DFT results

- W3Ti (P4/mmm, No. 123): HISS V/N 15.7 Å^3/atom
- GaHg2AgSe3S (Cm, No. 8): PET-OMat-S+D3(BJ) (machine-learned potential) V/N 26.1 Å^3/atom